Calculated properties

At the r²SCAN-D4//rev-vdW-DF2 level, solid In(hfac)(Me)2 (disordered molecular crystal modeled as ordered, space group I41/a, 8 formula units in the primitive cell) (remark: the same calculation in rev-vdW-DF2 missed its lab check on differences between like compounds; melting and decomposition are ignored; this method overstates metal-organics' vapor pressures, on average over tenfold; the volume may be wrong, to judge by measurements; a free molecule has an imaginary mode) shows a log10 of the -50 °C saturation vapor pressure in Pa of -1.8, a log10 of the 0 °C saturation vapor pressure in Pa of 1.9, a log10 of the 25 °C saturation vapor pressure in Pa of 3.2, a log10 of the 50 °C saturation vapor pressure in Pa of 4.4 and a T_sub at a vapor pressure of 1 Torr of 278 K.
At the r2SCAN meta-GGA level, an O atom (bonded to 3 Ga; 2.54 Å from the defect) at an O vacancy holding one H (charge -1; as H on metal; the missing O was bonded to 3 Ga; nearest metals Ga at 1.3 Å, Ga at 1.8 Å, Ga at 2.5 Å, Ga at 3.0 Å and Ga at 3.1 Å) in Ga₂O₃ in the amorphous state (remark: such values missed their lab check; a learned potential made the glass; metals trap two of the electrons, and in HSE06 such forms are almost never as stable as charge +1) shows a ¹⁷O quadrupole coupling C_Q (eQV_zz/h) of 6.56 MHz and a ηQ of 0.58.
At the r2SCAN meta-GGA level, Sc on Hf's site in monoclinic HfO2 (space group P21/c) (charge -1) shows a Sc displacement from the ideal lattice site of 0.02 Å.
At the rev-vdW-DF2//r²SCAN+rVV10 level, the removal of one surface atom as TiF(g) on initially clean TiN(100) after adsorption of 5.6 F atoms per nm² (cell area 0.71 nm²) (remark: not checked against measurements; an upper bound) shows a lowest removal energy found among the sites, with any ligands supplied by the surface of 7.88 eV.